At the r2SCAN+rVV10 level, monolayer SnSe in the SnS structure (at +4% biaxial strain, in a form with the polar displacement turned along the zigzag axis, on the polar form's lattice) (remark: not checked against measurements) shows an energy measured from that of the polar phase of 132.25 meV per 4-atom cell.